First-principles data

CaMgTi2O6 (P4_2mc) / r²SCAN / net magnetic moment μ 0.00 μ_B/atom
GdInBr6 (001) (C2) / r2SCAN+rVV10 / ionization energy 7.66 eV
W2Si (Fddd), (131) surface / PBEsol / surface energy 3.01 J/m²
Mo6Fe3NiN2 (110) (P2_1) / r²SCAN (remark: on the FeNi side of (110), with the saddle 0.60 eV below the gas) / activation barrier Ea for dissociative adsorption of NH3(g) calculated with the r2SCAN functional 0.00 eV